Calculated properties

the reaction H2* → 2 H* on Ir(211) precovered with 9.1 O per nm², 1.09 nm² cell; optB88-vdW//rev-vdW-DF2 (remark: the same calculation in rev-vdW-DF2 missed its lab check on clean surfaces' barriers; the layer has a lower arrangement that the search missed; the search may have missed a lower arrangement of the layer; the saddle is mainly another motion than the bond's breaking); E_TS − E(gas-phase reactant) 0.05 eV
decomposition of surface-bound N2O to surface-bound NO and N on Mo(110) with 1.8 coadsorbed CH2CHCHCH2 per nm², 1.12 nm² cell; r2SCAN+rVV10//rev-vdW-DF2 (remark: the same calculation in rev-vdW-DF2 missed its lab check on clean surfaces' barriers; the layer has a lower arrangement that the search missed; the layer rearranges into a higher form than its reference, and a lower one may exist); E_TS − E(gas-phase reactant) -2.62 eV
the reaction Ru(tmm)(CO)3* → Ru(CH2C(CH)CH2)(CO)3* + H* on Ru(10-15) precovered with 11.8 H per nm², 1.69 nm² cell, tmm: trimethylenemethane; optB88-vdW//rev-vdW-DF2 (remark: the same calculation in rev-vdW-DF2 missed its lab check on clean surfaces' barriers); E_TS − E(gas-phase reactant) -1.92 eV; change in transition-state energy from the clean surface, with both energies relative to the gas 1.83 eV
dissociation of adsorbed N2H4 into 2 adsorbed NH2 on Rh(211) at a Cl precoverage of 5.6 nm⁻², 1.07 nm² cell; r2SCAN+rVV10//rev-vdW-DF2 (remark: the same calculation in rev-vdW-DF2 missed its lab check on clean surfaces' barriers; any barrier to entering the layer is left out; the slab's lower magnetic state isn't used); E_TS − E(gas-phase reactant) -1.12 eV